Within r²SCAN, a Va_Zn-Al_Ga pair in indium gallium zinc oxide (P2/m) (ordered rows of Ga and Zn, defect charge -2, C1 point symmetry) is found to have an average Al–O bond length over 3 bonds to the defect Al of 1.804 Å and a total spin magnetic moment of 0 μ_B.

A N_O-Al_Si pair in α-quartz silicon dioxide (P3_221) (charge state 0, C1 symmetry) was studied in RPBE at r2SCAN's lattice, where its average Al–O bond length over 3 bonds to the defect Al equals 1.717 Å and its N-Si bond distance at the defect site equals 1.761 Å.